1. C3H9ClN2O2 [P21]: r2SCAN+rVV10 bulk modulus B 20 GPa
2. Ag1 Tb1 Te2 [P-421m]: r2SCAN+rVV10 formation enthalpy -1.1 eV/atom